Simulation summary

Formula  Symmetry  System  Functional  Remark  Result
zirconium titanium palladium silicide ZrTi2PdSi4  No. 6  +1% biaxial strain in the (010) plane  PBEsol  -  mean density of states in a window of roughly ±0.2 eV centred on EF 0.655 states/eV per atom; E(ε) − E(0) 2.112 meV/atom; ⟨σ∥⟩ (tension positive) 2.104 GPa
Re2 S3 Te1  No. 156  -  revPBE  -  mean density of states in a window of roughly ±0.2 eV centred on EF 0.805 states/eV per atom; highest spin moment of any atom 0.000 μB
tin silicide Sn3Si  No. 160  -  LDA  doubtful  mean density of states in a window of roughly ±0.2 eV centred on EF 0.096 states/eV per atom
Sc-Fe-In-Al compound Sc4Fe2InAl  No. 47  -1.2% biaxial strain in the (010) plane  PBE  -  mean density of states in a window of roughly ±0.2 eV centred on EF 0.371 states/eV per atom; E(ε) − E(0) 3.069 meV/atom; ⟨σ∥⟩ (tension positive) -2.202 GPa
C2 Si1 W1  No. 156  -  PBE  -  mean density of states in a window of roughly ±0.2 eV centred on EF 0.273 states/eV per atom; average Fermi velocity 4.541 10⁵ m/s
strontium manganese cobalt oxide Sr2MnCoO6  No. 123  -3% uniaxial strain along [110]  PBEsol  -  mean density of states in a window of roughly ±0.2 eV centred on EF 0.640 states/eV per atom; degree of spin polarisation around EF 2.05 %; highest spin moment of any atom 2.164 μB; E(ε) − E(0) 6.459 meV/atom; applied uniaxial stress (σ > 0 for tension) -6.433 GPa
molybdenum rhenium selenide MoReSe4  No. 187  -  PBE  -  mean density of states in a window of roughly ±0.2 eV centred on EF 0.545 states/eV per atom
Ti-Zr-Cu compound TiZrCu  No. 107  on the lattice of HfZrCu  PW91  -  mean density of states in a window of roughly ±0.2 eV centred on EF 0.673 states/eV per atom; average Fermi velocity 3.120 10⁵ m/s